CaYIn4O8 (space group R3m, #160) was studied in r²SCAN, where its colour CIELAB (L*) equals 25, its colour CIELAB (a*) equals 12, its colour CIELAB (b*) equals -13 and its colour CIELAB (C*) equals 18.